Task: estimate the CCSD(T)//ωB97X-D3(BJ) result for the electron-attachment-induced fragmentation of vapor-phase VO(NH2) into V(NH2)⁻ and neutral O (remark: not checked against measurements; some of this molecule's thresholds have a large triples correction).
Answer: thermochemical reaction threshold ΔE(0 K) 5.80 eV